the reaction N2* → 2 N* on Ru(0001) precovered with 5.9 NH per nm², 1.02 nm² cell / r²SCAN+rVV10//rev-vdW-DF2 (remark: not checked against measurements) / ΔE of reaction with adsorbates at infinite separation -0.63 eV
SiCl2CH3* → CH3* + SiCl2* step on Si-terminated RhSi(011), MnP prototype, with b < a < c / rev-vdW-DF2 (remark: not checked against measurements) / ΔE of reaction with adsorbates at infinite separation -0.48 eV
H2O_ads → OH_ads + H_ads on silicon-terminated NbSi2(10-12) / RPBE//rev-vdW-DF2 (remark: not checked against measurements) / ΔE of reaction with adsorbates at infinite separation -1.04 eV
the reaction CH* + O* → OH* + C* on Cu(111) / RPBE//rev-vdW-DF2 (remark: not checked against measurements) / ΔE of reaction with adsorbates at infinite separation 0.77 eV
elementary step HCOOH* → COOH* + H* on O-covered Mo(110) with 10.7 preadsorbed O atoms per nm², periodic surface cell of 1.12 square nanometres / RPBE//rev-vdW-DF2 (remark: not checked against measurements; the layer rearranges into a lower form than its reference; the layer has a lower arrangement that the search missed) / ΔE of reaction with adsorbates at infinite separation -0.60 eV
reaction Mo((CH3)3CN)2(HN(CH3)2)(NH2)* → Mo((CH3)3CN)2(NH2)* + HN(CH3)2* on Mo/N-terminated β-Mo2N(001) / r²SCAN+rVV10//rev-vdW-DF2 (remark: this method puts whole depositions too far uphill; the program warned about an electronic state) / ΔE of reaction with adsorbates at infinite separation -0.61 eV
SiH3N(C(CH3)(NCH3))(CH3)* → Me-amd* + SiH3* on the Ru/Si-terminated (110) surface of CsCl-type RuSi, Me-amd: N,N'-dimethylacetamidinate / RPBE//rev-vdW-DF2 (remark: not checked against measurements) / ΔE of reaction with adsorbates at infinite separation -0.11 eV
dried amorphous SiO2 surface exposing strained Si sites (free OH density 1.4 nm⁻²), reaction PCl3 → PCl2* + Cl* (opening one of the surface's Si-O bonds), 1.45 nm² periodic slab model / ωB97M-V//r²SCAN+rVV10 (remark: not checked against measurements; one patch of a glass that a learned potential made; the slab has a lower form) / E(adsorbed products) − E(separated reactants) -1.69 eV
NH2- and H-covered AlN(10-10), each outermost Al bearing one NH2 and each outermost N one H, reaction N-H* + N-AlCl2* → (N)2AlCl* + HCl (later ligand exchange; following N-H* + AlCl3 → N-AlCl2* + HCl; the grafted Al is bonded to one N and two NH2 of the surface), 0.93 nm² simulation cell / HSE06-D3(BJ)//r²SCAN+rVV10 (remark: not checked against measurements; may be largely strain; other bonds change too) / energy of reaction to the separated products 3.25 eV / reaction energy with products still adsorbed 1.58 eV / E_des of the gaseous product 1.67 eV
bare Pt(111), reaction Hf(OtBu)4 → Hf(OtBu)3* + OtBu* (Hf(OtBu)4 = tetrakis(tert-butoxo)hafnium), 1.67 nm² cell / rev-vdW-DF2//r²SCAN+rVV10 (remark: not checked against measurements; its electronic state is in doubt) / E(adsorbed products) − E(separated reactants) -1.90 eV
clean Co(0001), reaction [C5H7O2]* + Ru(tmm)(CO)3 → [C5H7O2]Ru(tmm)(CO)2* + CO (Ru(tmm)(CO)3 = tricarbonyl(trimethylenemethane)ruthenium) at a full inhibitor layer of acetylacetone (enol) (bound by Hacac → C5H7O2* + ½ H2; 2.7 per nm²), 1.47 nm² periodic slab model / r²SCAN+rVV10 (remark: not checked against measurements) / E(adsorbed products) − E(separated reactants) 1.27 eV
reaction Al(Me-amd)(C2H5)* → Al(C2H5)* + Me-amd* on Al-terminated θ-CuAl2(001), Me-amd: N,N'-dimethylacetamidinate / rev-vdW-DF2 (remark: this method puts whole depositions too far uphill) / ΔE of reaction with adsorbates at infinite separation 0.24 eV